DFT results

| Crystal | Theory | Remark | Result |
|---|---|---|---|
| GeS (100) grown on Ta2O5 (100) | r2SCAN+rVV10 | - | work of separation 0.41 J m-2; minimum distance across the interface d_min 2.31 angstrom; interface dipole -0.15 eV |
| rock salt-structured LiF (001)–Sc (0001) interface | r2SCAN+rVV10 | this method failed a lab check: a work of adhesion's change between two substrates | work of separation 0.45 J m-2; adhesion energy Wad (capped at twice the metal's surface energy) 0.45 J m-2; Young contact angle θY 134 ° |